{"formula": "MgH2Se2O8", "sg": "P21/c, #14", "xc": "DFT-r2SCAN", "mean on-site force constant Φii of Mg [N/m]": 150, "mean on-site force constant Φii of H [N/m]": 224, "mean on-site force constant Φii of Se [N/m]": 985, "mean on-site force constant Φii of O [N/m]": 321}